Task: estimate the DFT (r2SCAN) result for intermetallic TiCu4Zn in Pmmm, #47.
Answer: C44 85.5 GPa, C55 28.7 GPa and C66 94.4 GPa

Task: estimate the r2SCAN+U shifted to the HSE06 gap result for Fe4Nb2O9 (iron niobium oxide) in Cc, #9.
Answer: computed blueshift of the absorption onset from the bandgap 0.12 eV, lowest photon energy with direct absorption coefficient α_dir ≥ 10 μm⁻¹ 3.00 eV, linear absorption coefficient (direct transitions, 589 nm) 0.00 per μm and maximum theoretical PV efficiency for a 0.5-micrometer-thick absorber (direct absorption only) 10.8 %

Q: What does r2SCAN+rVV10 give for PmTb2In3Te6 in C2/m?
A: The heat of formation is -1.15 eV per atom.

Task: estimate the DFT (r2SCAN) result for Mn2Hf3S8 in C2/m.
Answer: bulk-to-shear modulus ratio 2.09, longitudinal sound velocity 4.31 km/s, transverse speed of sound 2.33 km/s, mean sound speed 2.60 km/s, Debye temp. 279 K and lower limit of lattice thermal conductivity 0.65 W/m·K